Calculated properties

| formula | space group | theory | remark | mixing energy relative to Sb2SnSe5 and Sb2SnTe5 in the P1 structure [meV per atom] |
|---|---|---|---|---|
| Sb2SnTe3Se2 | P1, #1 | LDA | doubtful: it includes the strain energy of another functional's geometry | -7.040 |